First-principles data

With HSE06, we obtain for the point defect Bi(Y) in cubic Y2O3 (charge +1, spin 1/2, on the Y site with 6 O at a mean 2.28 Å, about S6 symmetry, nucleus: Y with 6 O at 2.22 to 2.37 Å, 3.55 Å from the atom with the most spin, mean of 6 alike) (remark: this charge is never the stable one; the isotropic part lacks core polarization) an isotropic ⁸⁹Y hyperfine coupling a of 0.64 MHz and an axial ⁸⁹Y hyperfine coupling b (A∥ = a + 2b) of -0.10 MHz.